Simulation summary

WTi2SiC4 (#6) was studied in SOGGA, where its density of states within about 0.4 eV of the Fermi level equals 0.358 states/eV per atom.